Task: estimate the r2SCAN result for SrCaTiO4 (space group I4mm).
Answer: hole mass (in the ab plane) 2.3 m_e and hole mass (along c) 0.98 m_e

Task: estimate the r2SCAN+U result for Cr3FeMn2O8 (space group R-3m).
Answer: hole mass (in the ab plane) 3.7 m_e and hole mass (along c) 15 m_e

Q: What does r2SCAN+U give for Cr3Mn3O16Sn2 (space group Cm)?
A: The hole mass (at 5° from the normal to the bc plane) is 1.7 m_e, the hole mass (along b) is 3.0 m_e and the hole mass (at 5° from c) is 13 m_e.

Q: What does r2SCAN+rVV10 give for Cl5CsCuLa (space group C2/c)?
A: The hole mass (along b) is 13 m_e, the hole mass (normal to the bc plane) is 14 m_e and the hole mass (along c) is 48 m_e.

Q: What does r2SCAN give for Ba5O10Ta2 (space group Cmc21)?
A: The hole mass (along c) is 10 m_e.

Q: What does r2SCAN+U give for Mn4O12RaSr3 (space group P-6m2)?
A: The hole mass (in the ab plane) is 3.8 m_e and the hole mass (along c) is 5.3 m_e.

Q: What does r2SCAN+U+rVV10 give for ClCsI2Ti (space group Cmcm)?
A: The hole mass (along c) is 1.9 m_e, the hole mass (along b) is 7.3 m_e and the hole mass (along a) is 16 m_e.

Task: estimate the r2SCAN+U+rVV10 result for AgCl8Fe2Tl (space group R-3).
Answer: hole mass (in the ab plane) 12 m_e and hole mass (along c) 22 m_e